Q: What does r2SCAN give for β-OsP4 (space group P-1)?
A: The energy of formation is -0.5 eV per atom.

Task: estimate the r²SCAN+rVV10 result for CdZn3As2Cl2 (space group Pmc21).
Answer: density 4.68 g/cm³, energy above competing phases 22 meV/atom and cohesive energy 2.53 eV/atom

Q: What does r2SCAN give for LiB4 (space group I-42m)?
A: The calculated band gap is 0.0 eV.

Task: estimate the PBEsol result for Th3Te (space group Pbcm, #57).
Answer: mean surface energy of the equilibrium shape 0.57 J/m², share of the equilibrium shape on its main form of face 62 %, flatness of the equilibrium shape 2.98, elongation of the equilibrium shape 1.05, sphericity of the equilibrium shape 0.71 and formation energy of a 5 nm particle -0.230 eV per atom

Q: What does r²SCAN+U give for CrTa16Mo7O48 (space group P1)?
A: The density is 8.52 g/cm³ and the energy above competing phases is 139 meV/atom.

Task: estimate the r²SCAN+rVV10 result for ScLiS2 (space group Pmmn, #59).
Answer: bulk modulus 61 GPa

Task: estimate the r2SCAN result for Nd3LiSiS7 (space group P63, #173).
Answer: energy of formation -1.9 eV per atom

Task: estimate the r2SCAN result for the (010) surface of Hf7Pd35Te12 (space group C2/m) (remark: on (010), next to Pd).
Answer: barrier to splitting gaseous H2S in r2SCAN 0.25 eV, barrier to splitting adsorbed H2S in r2SCAN 0.45 eV, transition-state energy for splitting H2S in r2SCAN 0.25 eV and energy of H2S's fragments side by side in r2SCAN -0.15 eV

Q: What does r2SCAN give for SnAgCaRbO4 (space group P21/m, #11)?
A: The energy of formation is -1.9 eV per atom.

Task: estimate the r2SCAN result for Ru5Ta4Sr (space group P4/mmm, #123) (remark: the magnetic order is undecided).
Answer: largest atomic moment 0.46 μB, magnetisation 0.11 T, size of the spin polarisation at Fermi level 25 % and lead of parallel spins over the best other order 1 meV per magnetic atom

Task: estimate the r²SCAN+rVV10 result for Co3CsGe4 (space group R-3m, #166) (remark: the magnetic order is undecided).
Answer: net moment 0.1 μB per atom

Q: What does r²SCAN+U give for TiCrLiO4 (space group P4122, #91)?
A: The energy of formation is -2.8 eV per atom.

Task: estimate the r²SCAN+rVV10 result for ReSb5O28S4 (space group R3, #146).
Answer: density 4.93 g/cm³, energy above competing phases 33 meV/atom and cohesive energy 4.39 eV/atom

Q: What does HSE06 with spin-orbit coupling where it matters, at 300 K give for BeCdSeS (space group Cc, #9) (carriers: holes)?
A: The density-of-states mass of the holes in HSE06 is 0.65 mₑ.

Task: estimate the r2SCAN result for Sn2La2O7 pyrochlore.
Answer: calculated least direct gap 3.52 eV
Experimentally, it has a band gap of 4.5 eV (pyrochlore).

Task: estimate the r2SCAN result for Be2Cu (space group Fd-3m, #227).
Answer: energy of formation -0.1 eV per atom

Task: estimate the r2SCAN result for Hg2Zr3N2 (space group R-3m, #166).
Answer: volume 16 Å³ per atom

Task: estimate the the study of doping limits (r²SCAN, against HSE06's band edges) result for TiZr2Sr4O8Se2 (space group Pc, #7).
Answer: n-type doping limit below the conduction-band bottom -0.04 eV

Q: What does HSE06 give for LiZn2AlS4 (space group Pmn21)?
A: The net moment is 0.0 μB per atom.

Task: estimate the r2SCAN result for MoZr4C5 (space group I4/m, #87).
Answer: shear modulus 180 GPa and Young's modulus 437 GPa

Q: What does r2SCAN give for Ti3MoN4 (space group I-43m)?
A: The energy of formation is -1.5 eV per atom.

Q: What does r2SCAN give for SnInCo2W4 (space group Cmcm, #63)?
A: The largest atomic moment is 1.41 μB, the magnetisation is 0.00 T, the size of the spin polarisation at Fermi level is 0.00 % and the lead of parallel spins over the best other order is -16 meV per magnetic atom.

Q: What does r²SCANh give for Ti15TeO32 (space group Pm, #6)?
A: The volume is 12 Å³ per atom.

Q: What does r2SCAN give for Sn4SbTe2 (space group R3m, #160)?
A: The energy of formation is -0.1 eV per atom.